First-principles data

crystal & space group & system & method & magnetization M [μB per atom] & experiment \\
\hline
nickel & I4/mmm & 2 GPa & AM05 & 0.59 & Ni (Fm-3m) at ambient pressure: saturation moment per atom 0.616 μB (near 0 K) \\